tetragonal BaPdBN (P4/nmm, #129), on the lattice of CaPdBN by DFT-LDA → density of states N(E) averaged over approximately EF ± 0.2 eV 0.180 states/eV per atom
rhombohedral Co2AgGe4 (cobalt silver germanide) (R-3m, #166) by OFR2 → density of states N(E) averaged over approximately EF ± 0.2 eV 0.455 states/eV per atom
tetragonal MoSi2 (molybdenum silicide) (P4/mmm, #123), on the lattice of FeSi2 by WC → density of states N(E) averaged over approximately EF ± 0.2 eV 0.654 states/eV per atom, avg. Fermi velocity vF 3.772 10⁵ m/s
rhombohedral intermetallic Sc4AuAg2Cd (R-3m, #166) by r²SCAN → density of states N(E) averaged over approximately EF ± 0.2 eV 0.719 states/eV per atom
InBi (P4/mmm) by r²SCAN → density of states N(E) averaged over approximately EF ± 0.2 eV 0.555 states/eV per atom
orthorhombic Pb2Ti2O5 (lead titanium oxide) (Pmmm, #47) by r²SCAN → density of states N(E) averaged over approximately EF ± 0.2 eV 0.298 states/eV per atom
Zr3O (P6322), +3% biaxial strain in the (11-20) plane, other dimensions held by BEEF-vdW → density of states N(E) averaged over approximately EF ± 0.2 eV 0.788 states/eV per atom, strain energy Es 27.84 meV atom⁻¹, half-trace of the in-plane stress tensor (compression negative) 7.785 GPa
trigonal TiMoS2Se2 (P3m1, #156) by r2SCAN+D3(BJ) → density of states N(E) averaged over approximately EF ± 0.2 eV 0.257 states/eV per atom
MoCr2Ge (Ama2), -3% biaxial strain in the (010) plane, other dimensions held by vdW-DF2 → density of states N(E) averaged over approximately EF ± 0.2 eV 0.661 states/eV per atom
Rb2NaNiF6 (Fm-3m) by r²SCAN → density of states N(E) averaged over approximately EF ± 0.2 eV 0.477 states/eV per atom, spin polarization near the Fermi level 100 %, largest local spin magnetic moment μ_spin 0.959 Bohr magnetons
tetragonal intermetallic Ir8Ag (I4/mmm, #139) by GGA-PBEsol → density of states N(E) averaged over approximately EF ± 0.2 eV 1.114 states/eV per atom
monoclinic intermetallic TiNb4 (C2/m, #12) by HSE → density of states N(E) averaged over approximately EF ± 0.2 eV 1.026 states/eV per atom
hexagonal Ca3PdGa3Ge2 (calcium palladium gallium germanide) (P-62m, #189) by DFT-LDA → density of states N(E) averaged over approximately EF ± 0.2 eV 0.326 states/eV per atom
hexagonal Al3O (aluminum oxide) (P6322, #182) by GGA-PBEsol → density of states N(E) averaged over approximately EF ± 0.2 eV 0.295 states/eV per atom
orthorhombic intermetallic Co2Pd2Cu3 (Imm2, #44) by r²SCAN → density of states N(E) averaged over approximately EF ± 0.2 eV 0.572 states/eV per atom, spin polarization near the Fermi level -49.05 %, largest local spin magnetic moment μ_spin 2.097 Bohr magnetons
cubic intermetallic Zr3Mo5 (Im-3m, #229) by GGA-PBEsol → density of states N(E) averaged over approximately EF ± 0.2 eV 1.202 states/eV per atom, isotropic shear modulus μ (Hill approximation) 36.43 GPa, isotropic Young's modulus in the Voigt–Reuss–Hill (VRH) scheme 102.7 GPa, elastic stiffness constant C11 277.7 GPa, elastic stiffness constant C12 144.0 GPa, elastic stiffness constant C44 23.68 GPa